Calculated properties

With MACE-MPA-0 (machine-learned potential), we obtain for a (111)-oriented surface of Al₃Ir (space group Pm3̄m) (film thickness 13.3 Å) a surface energy of 0.9 J/m². With PBE, we obtain for a (010)-oriented surface of SnMg₂O₄ (space group Pbam) (film thickness 4.9 Å) (remark: doubtful: it includes the strain energy of another functional's geometry) a surface energy of 1.2 J/m².